formula & space group & system & functional & remark & result \\
\hline
monoclinic gallium sesquioxide & - & pair made of a vacant Ga site and N incorporated on the O sublattice, CN(Ga site) = 4 O at 1.84 Å on average, CN(O site) = 3 Ga at 1.87 Å on average, total moment 0 μ_B in the +2 charge state and 1 μ_B in the +1 charge state & DD-r2SCAN & one charge is never the lowest (negative U); the same atoms are lower as another defect; it has rearranged away from the named sites & transition level above valence band (+2/+1) 3.19 eV; transition level below conduction band (+2/+1) 2.35 eV \\
Hf(HBr)(NH₂)Br₃ on the mixed hafnium/nitrogen-terminated HfN (100) surface & - & - & rev-vdW-DF2 & - & shortest bond from adsorbate Hf to surface N 2.15 Å; shortest bond from adsorbate Hf to surface Hf 3.17 Å; shortest bond from adsorbate Br to surface Hf 2.76 Å; shortest bond from adsorbate N to surface Hf 2.26 Å; longest Hf-Br bond length within the adsorbate 3.06 Å; Br-H bond length within the adsorbate 1.44 Å \\
β-Si₃N₄(0001) surface with 6.0 NH₂ and 6.0 NH groups per nm² & - & etch step (*N)2(*NH)SiF + HF(g) + NH3(g) → (*N)(*NH)SiF2 + *NH + NH3(g) (HF breaking the Si-N back bond (to *N), with NH3 as the proton's relay), 1.50 nm² surface cell & ωB97M-V//r2SCAN+rVV10 with a CCSD(T) cluster correction & not checked against measurements; a proton is already shared or passed in the adsorbed state & co-adsorption energy of both molecules before reaction (negative if bound) -0.98 eV \\
SiO₂(101) (α-cristobalite, 4.9 single silanols/nm²) & - & band of the bend of OH bonded to Si (mixed with the motion of the slab's own bonds; the lower in wavenumber of 2 such; one mode per cell) at the reacting site after the step O-SiMe3* + ZnEt2 → O-ZnEt* + SiMe3Et (earlier: SiMe3(NMe2) binds at O-H and loses NMe2 as HNMe2), cell area 1.6 nm² & r2SCAN+rVV10 & such values missed their lab check in r2SCAN+rVV10; the product may have lower forms; less sure, as it couples to atoms that were held & harmonic wavenumber 848 cm-1 \\
gas-phase reaction SiH₂(OCH₃)₂ + H₂ → SiH₃OCH₃ + CH₃OH & - & - & PBE0-D3(BJ)//ωB97X-D3(BJ) & - & reaction enthalpy at 298 K 97.8 kJ/mol \\
δ-ZnCl₂(100) surface & - & reaction ZnI* + Cl* + HI(g) → ZnI2* + HCl(g) at a top Zn atom (originally bonded to 4 Cl), 1.82 nm² surface cell & HSE06-D3(BJ)//r2SCAN+rVV10 & not checked against measurements & reaction energy of the ligand's uptake -0.30 eV \\
co-substituted antipolar Pbca-HfO₂ with Gd at a cation fraction of 12.5% and F at an anion fraction of 6.25% & - & zero external stress, random alloy modelled by one Hf₂₈Gd₄O₆₀F₄ SQS & r2SCAN+rVV10 & - & volume per cation site 34.01 Å³ \\
W/Ta(110) (single adatom, 3% biaxial tensile strain) & - & - & r2SCAN+rVV10 & - & distance to the nearest Ta atom (at the easiest hop's saddle) 2.43 Å; height above the clean surface's outermost atom (at the easiest hop's saddle) 1.80 Å; Bader charge (at the easiest hop's saddle) -0.60 e; magnitude of its Hirshfeld spin moment (at the easiest hop's saddle) 0.57 μB \\
wurtzite GaN & P63mc & B on Ga's site next to interstitial N, charge +3, atom: B with 3 N at 1.45 to 1.47 Å, part of the defect & r²SCAN & - & Bader charge of B (ground state) 2.21 e \\
amorphous In-Ga-Zn oxide (In:Ga:Zn = 2:1:2) & - & O atom (bonded to 2 In and 2 Zn; 3.40 Å from the defect) at an O vacancy holding two H (charge +2; as one H on metal and a hydroxyl; the missing O was bonded to 3 In and 1 Zn; nearest metals Zn at 1.9 Å, In at 2.1 Å, In at 2.2 Å, Ga at 3.7 Å and In at 3.8 Å) & r²SCAN & such values missed their lab check; a learned potential made the glass & quadrupole coupling C_Q of ¹⁷O 1.10 MHz; field-gradient asymmetry η 0.88 \\
Ga-Zn-O in the amorphous phase (Ga:Zn at. ratio 5:1) & - & O atom (bonded to 1 Ga and 3 Zn; 2.92 Å from the defect) at an O vacancy holding one H (charge -1; as H on metal; the missing O was bonded to 2 Ga and 2 Zn; nearest metals Zn at 1.6 Å, Ga at 1.8 Å, Ga at 2.1 Å, Zn at 2.2 Å and Ga at 3.2 Å) & LAK on r2SCAN geometries & such values missed their lab check; a learned potential made the glass; metals trap two of the electrons & quadrupole coupling C_Q of ¹⁷O 3.78 MHz \\
bare Co(0001) & - & W atom (in C4O4W; bonded to 4 C, and to 3 Co of the surface) of the adsorbed product of the step W(CO)5* → W(CO)4* + CO* (earlier: W(CO)6 dissociates at its bond to CO), coverage 1.19 per nm² & RPBE ΔSCF on r2SCAN+rVV10 geometries & its lab check passed, but had no case like this; its calibration, in a metal, may not carry over; the product may have lower forms; less sure for a transition metal in a compound & core-level W 4f7/2 binding energy (from the Fermi level, calibrated to one measured line) 30.82 eV \\